Q: What does r²SCAN+SOC give for the (10-10) surface plane of ZrPdSi (space group P-62m) (5.7 Å film)?
A: The calculated band gap is 0.00 eV.

Q: What does HSE06 give for the (100) surface plane of Mg7Zn2Al2 (space group C2/m) (10.6 Å film)?
A: The calculated band gap is 0.00 eV.

Task: estimate the r²SCAN+D4 result for LaCO (space group C2/m).
Answer: calculated band gap 3.39 eV

Task: estimate the PBEsol+DMFT result for Mn3Fe2Ge3 (space group P63/mcm).
Answer: calculated band gap 0.00 eV